Computed values

r2SCAN meta-GGA gives a Rh interstitial (Rh(i)) in wurtzite gallium(III) nitride in No. 186 (charge -1) (remark: such values missed their lab check) a N 1s ΔBE (initial state, defective minus perfect crystal, 2-atom average at 3.5 Å from the defect center) of -0.26 eV.